Calculated properties

C7H5Br2NO2 (No. 2), +2% [010] uniaxial strain, lateral dimensions fixed; r²SCAN+D3(BJ); computed band gap: 2.91 eV
SbNO (No. 9); mTASK; computed smallest direct gap: 3.159 eV